{"formula": "hexagonal GaP", "xc": "GFN1-xTB (tight binding)", "total energy per atom referenced to the zinc-blende (B3) structure [meV atom⁻¹]": 7.11}
{"formula": "wurtzite CdS", "sg": "P63mc, #186", "xc": "r2SCAN meta-GGA", "remark": "doubtful: it includes the strain energy of another functional's geometry", "total energy per atom referenced to the zinc-blende (B3) structure [meV atom⁻¹]": -2.49}
{"formula": "hexagonal BP", "sg": "P63/mmc, #194", "xc": "PET-OMAD-S (machine-learned potential)", "total energy per atom referenced to the zinc-blende (B3) structure [meV atom⁻¹]": 1144}